Calculated properties

| crystal | symmetry | system | experiment | theory | remark | result |
|---|---|---|---|---|---|---|
| Zr4Cd | I4/mmm, tetragonal | - | - | r2SCAN+SOC | - | volume 23 Å³/atom |
| ZrCuGa2 | P4/mmm, tetragonal | at 1.5 GPa | - | hybrid DFT (HSE06) | - | lowest optical phonon at the zone centre (negative if imaginary) 96.81 cm⁻¹ |
| Pd2In3 | P-3m1, trigonal | +1% uniaxial strain along [11-20] | unstrained Pd2In3 (D5_13, P-3m1): a = 4.52, c = 5.49 Å | DFT (r2SCAN) | doubtful: the k-mesh, or the interpolation on it, may be too coarse | lattice constant a 4.546 Å; lattice constant c 5.559 Å |
| CaAg2S2 | P-3m1 | - | - | DFT (PBEsol) | - | bulk modulus 71 GPa |